Within r2SCAN on r2SCAN+rVV10 geometries, an N atom (in C4H11N2Sb; bonded to 2 C and Sb) of the adsorbed product of the step O-Sb(NMe2)2* + H → O-Sb(NMe2)(NMeCH2)* + H2 (earlier: Sb(NMe2)3 binds at O-H and loses NMe2 as HNMe2) on α-cristobalite SiO2(101) with 4.9 Q³ silanols/nm² (adsorbed at a surface density of 0.61 × 10¹⁴ per cm²) (remark: the product may have lower forms; less sure, as electrons probably drifted into a level that the hole pulls down) is found to have a q_Bader(N) with the core hole (hole charge included) of -1.25 e and a core-hole-induced increase in the adsorbate's Bader electron count (overestimates CT) of 0.13. Within r2SCAN meta-GGA, B on the N site adjacent to N-site C (BN–CN) in h-boron nitride [P63/mmc, hexagonal] (experimental lattice constants, q = +1) is found to have a Q_N (Bader, single atom at r = 3.7 Å from the defect centre) of -2.18 e, a Q_B (Bader, single atom at r = 3.9 Å from the defect centre) of 2.22 e and a Q_B (Bader, single atom at r = 4.0 Å from the defect centre) of 2.22 e. Within r2SCAN meta-GGA, Ga-site Be adjacent to Li at an interstitial site (Be_Ga–Li_i) in α-gallium nitride (charge 0, atom: N with 1 Be at 1.70 Å and 3 Ga at 1.94 to 1.95 Å, 1.7 Å from the defect) is found to have a ground-state Bader charge of N of -1.78 e and a change in N Bader charge relative to the perfect crystal of -0.17 e. A surface N atom (bonded to 5 Ti, and to Si of the adsorbate; 0.3 Å above the adsorbate-free surface's top heavy atom) beside the adsorbed product of the step SiMe3(NHSiMe3) → SiMe3* + NHSiMe3* on bare TiN(100) (coverage 0.86 per nm²) was studied in r2SCAN on r2SCAN+rVV10 geometries (remark: the program warned about the relaxation's electronic state; the product may have lower forms), where its ground-state Bader charge of N equals -2.09 e and its q_Bader(N) with the core hole (hole charge included) equals -1.66 e. Si-site Hf adjacent to Si-site P (HfSi–PSi) in β-silicon nitride (q = -1) was studied in r2SCAN meta-GGA, where its Q_N (Bader, single atom at r = 1.1 Å from the defect centre) equals -2.11 e, its Q_N (Bader, single atom at r = 1.9 Å from the defect centre) equals -2.18 e, its N Bader charge averaged over 2 atoms located 2.2 Å from the center of the defect equals -2.24 e, its Q_Si (Bader, single atom at r = 2.8 Å from the defect centre) equals 3.09 e, its Si Bader charge averaged over 2 atoms located 3.0 Å from the center of the defect equals 3.08 e and its Si Bader charge averaged over 2 atoms located 3.2 Å from the center of the defect equals 3.08 e. An N atom (in C8H20N2Ti; bonded to 2 C and Ti; one of 2 alike) of the adsorbed product of the step O-H* + O-Ti(NEt2)3* → (O)2Ti(NEt2)2* + HNEt2 (earlier: Ti(NEt2)4 binds at O-H and loses NEt2 as HNEt2) on hydroxyl-covered anatase TiO2(001) with a terminal OH density of 4.7 × 10¹⁴ cm⁻² (adsorbed at a surface density of 0.78 × 10¹⁴ per cm²) was studied in r2SCAN on r2SCAN+rVV10 geometries (remark: the real surface's full reconstruction is left out; the product may have lower forms), where its ground-state Bader charge of N equals -1.22 e, its q_Bader(N) with the core hole (hole charge included) equals -1.18 e, its core-hole-induced increase in the adsorbate's Bader electron count (overestimates CT) equals 0.27 and its highest minus lowest initial-state N 1s core-level shift (CLS) among like atoms equals 0.19 eV. A surface N atom (bonded to 2 H and Si, and to Hf of the adsorbate; level with the adsorbate-free surface's top heavy atom; one of 2 alike) beside intact adsorbed HfBr4 on a-Si2N2O with 1.7 NH2/nm², 3.4 OH/nm² and 3.4 NH/nm² (adsorbed at a surface density of 0.85 × 10¹⁴ per cm²) was studied in r2SCAN on r2SCAN+rVV10 geometries (remark: one small patch, and a learned potential made the glass; the surface is metastable, as it has a lower form), where its ground-state Bader charge of N equals -1.66 e and its q_Bader(N) with the core hole (hole charge included) equals -1.47 e. Within r2SCAN meta-GGA, Al-site Be (BeAl) in wurtzite aluminum nitride [P63mc, hexagonal] (q = -1) is found to have a N Bader charge averaged over 4 atoms located 1.8 Å from the center of the defect of -2.39 e, an Al Bader charge averaged over 6 atoms located 3.0 Å from the center of the defect of 2.40 e, an Al Bader charge averaged over 5 atoms located 3.1 Å from the center of the defect of 2.40 e and a Q_N (Bader, single atom at r = 3.1 Å from the defect centre) of -2.40 e. Within r2SCAN on r2SCAN+rVV10 geometries, an N atom (in C4H12N2Sb; bonded to 2 C and Sb, and to Hf of the surface; one of 2 alike) of the adsorbed product of the step O-H* + Sb(NMe2)3 → O-Sb(NMe2)2* + HNMe2 on hydroxylated (-111) surface of monoclinic HfO2 with 2.3 terminal and 2.3 bridging OH groups per nm² (adsorbed at a surface density of 0.76 × 10¹⁴ per cm²) (remark: the product may have lower forms) is found to have a ground-state Bader charge of N of -1.24 e and a highest minus lowest initial-state N 1s core-level shift (CLS) among like atoms of 0.23 eV. Within r2SCAN on r2SCAN+rVV10 geometries, an N atom (bonded to 2 C and Hf, and to Si of the surface; one of 2 alike) of intact adsorbed Hf(NEtMe)4 on clean Si(100)-p(2×2) with buckled dimers (adsorbed at a surface density of 0.42 × 10¹⁴ per cm²) is found to have a ground-state Bader charge of N of -1.49 e, a q_Bader(N) with the core hole (hole charge included) of -1.32 e and a core-hole-induced increase in the adsorbate's Bader electron count (overestimates CT) of 0.25. Within r2SCAN meta-GGA, P-site N adjacent to Ga-site Si (NP–SiGa) in zinc-blende gallium phosphide (charge -1, atom: N with 1 Si at 1.72 Å and 2 Ga at 1.95 Å, part of the defect) is found to have a ground-state Bader charge of N of -1.74 e. Within r2SCAN on r2SCAN+rVV10 geometries, an N atom (bonded to 2 C and Sn, and to Ga of the surface) of intact adsorbed Sn(NMe2)4 on clean GaAs(110) slab (adsorbed at a surface density of 0.74 × 10¹⁴ per cm²) (remark: partly dissociated, with a bond stretched by over 18%) is found to have a ground-state Bader charge of N of -1.26 e, a q_Bader(N) with the core hole (hole charge included) of -1.21 e and a core-hole-induced increase in the adsorbate's Bader electron count (overestimates CT) of 0.33. An N atom (bonded to C and W) of intact adsorbed W(NtBu)2(NMe2)2 on adsorbate-free Ir(111) (adsorbed at a surface density of 0.63 × 10¹⁴ per cm²) was studied in r2SCAN on r2SCAN+rVV10 geometries, where its ground-state Bader charge of N equals -1.18 e. An N atom (bonded to 2 C and Hf; one of 2 alike) of intact adsorbed Hf(NEtMe)4 on In2O3(111) (bixbyite, clean surface) (adsorbed at a surface density of 0.56 × 10¹⁴ per cm²) was studied in r2SCAN on r2SCAN+rVV10 geometries, where its ground-state Bader charge of N equals -1.27 e, its q_Bader(N) with the core hole (hole charge included) equals -1.19 e, its core-hole-induced increase in the adsorbate's Bader electron count (overestimates CT) equals 0.19 and its highest minus lowest initial-state N 1s core-level shift (CLS) among like atoms equals 0.17 eV. An N atom (in C4H13N2Si; bonded to 2 C and Si) of the adsorbed product of the step O-H* + SiH(NMe2)3 → O-SiH(NMe2)2* + HNMe2 on hydroxylated α-Al2O3(0001), with 5.1 terminal OH and 5.1 bridging OH per nm² (coverage 0.73 per nm²) was studied in r2SCAN on r2SCAN+rVV10 geometries (remark: the product may have lower forms), where its ground-state Bader charge of N equals -1.58 e, its q_Bader(N) with the core hole (hole charge included) equals -1.33 e and its core-hole-induced increase in the adsorbate's Bader electron count (overestimates CT) equals 0.10. Within r2SCAN on r2SCAN+rVV10 geometries, an N atom (in C6H18N3Zr; bonded to 2 C and Zr; one of 3 alike) of the adsorbed product of the step O-H* + Zr(NMe2)4 → O-Zr(NMe2)3* + HNMe2 on ZnO(10-10) (wurtzite), hydroxylated, with 3.0 terminal OH/nm², 3.0 bridging OH/nm² and 3.0 H2O/nm² (adsorbed at a surface density of 0.75 × 10¹⁴ per cm²) (remark: the product may have lower forms) is found to have a ground-state Bader charge of N of -1.30 e, a q_Bader(N) with the core hole (hole charge included) of -1.21 e, a core-hole-induced increase in the adsorbate's Bader electron count (overestimates CT) of 0.12 and a highest minus lowest initial-state N 1s core-level shift (CLS) among like atoms of 0.12 eV. An N atom (bonded to 5 Ti at 2.05 to 2.12 Å; 2.2 Å from the defect's centre; 4.3 Å into the electrode from the electrode's other outer plane) at a Ti vacancy (4.3 Å into the electrode from the electrode's outer plane) in a stack of MIM structure with a monoclinic ZrO2(010) dielectric, TiN(001) electrodes and 5.5 × 10¹⁴ cm⁻² of excess O was studied in r2SCAN meta-GGA (remark: one small model of the interface), where its ground-state Bader charge of N equals -1.71 e. Within r2SCAN on r2SCAN+rVV10 geometries, an N atom (in C6H17HfN2O; bonded to 2 C and Hf; accepting an H bond from O; one of 2 alike) of the adsorbed product of the step O-Hf(NEtMe)3* + H2O → O-Hf(NEtMe)2(OH)* + HNEtMe (earlier: Hf(NEtMe)4 binds at O-H and loses NEtMe as HNEtMe) on hydroxylated (0001) slab of hexagonal La2O3 (OH coverage: 10.0 nm⁻²) (adsorbed at a surface density of 0.83 × 10¹⁴ per cm²) (remark: one of several forms of this termination; the surface is metastable, as it has a lower form; the product may have lower forms) is found to have a ground-state Bader charge of N of -1.30 e and a highest minus lowest initial-state N 1s core-level shift (CLS) among like atoms of 0.28 eV. an extra N atom in amorphous Ta50Si20N30 (in one cell, at the highest saddle of the easiest endless path, with nearby atoms Si 1.69, Ta 1.98, Ta 2.05 Å away) was studied in r2SCAN meta-GGA (remark: a learned potential made the glass), where its Bader atomic charge q(N) equals -1.80 e, its N partial volume (approx.) equals 9.3 Å3 and its displacement of the most displaced host atom (Si) equals 0.59 angstrom. An N atom (bonded to 2 C and As; one of 2 alike) of intact adsorbed As(NMe2)3 on adsorbate-free Cu(111) (adsorbed at a surface density of 1.14 × 10¹⁴ per cm²) was studied in r2SCAN on r2SCAN+rVV10 geometries, where its ground-state Bader charge of N equals -1.28 e and its highest minus lowest initial-state N 1s core-level shift (CLS) among like atoms equals 0.06 eV.